Simulation summary

cubic Ru3Ge4As3 (Im-3m) / r2SCAN / formation energy -0.23 eV per atom
trigonal Sc2O2S (P-3m1) / r2SCAN / formation energy -3.33 eV per atom [observed: Sc2O2S (hexagonal, P63/mmc): formation enthalpy -1828 kJ/mol, or -3.789 eV/atom (298 K)]
monoclinic Cu3AlGeS5 (Cc) / r2SCAN / formation energy -0.64 eV per atom
SrMg3Hg2 (P6/mmm) / r2SCAN / formation energy -0.32 eV per atom
cubic TaCoSi (F-43m) / r2SCAN / formation energy -0.61 eV per atom
tetragonal Cr5PoTe4 (I4/m) / r2SCAN / formation energy -0.31 eV per atom
Sc5Ga2Al13 (P4/m) / r2SCAN / formation energy -0.49 eV per atom
tetragonal Mn2BPN4 (I-4) / r2SCAN / formation energy -0.74 eV per atom
rhombohedral NiSnO3 (R-3) / r²SCAN+U / formation energy -1.62 eV per atom
monoclinic Mn3FePd6 (Cm) / r2SCAN / formation energy -0.38 eV per atom
hexagonal SrZnOSe (P63mc) / rev-vdW-DF2 / formation energy -1.88 eV per atom
tetragonal RbBaSnNbO6 (P4/nmm) / r2SCAN / formation energy -2.60 eV per atom